Calculated properties

compound; system; method; remark; first (lowest) phonon-scattering resonance frequency, from phase shifts, whether sharp or broad [THz]
aluminium nitride; manganese at the aluminum position, q = +2, spin state 2S = 2; HSE06 (partly with r2SCAN force constants) + T-matrix; "not checked against measurements; the defect's scattering is probably a little low; a charged defect's resonance can depend on the cell's size; leaves out scattering by the defect's spin or reorientation"; 6.7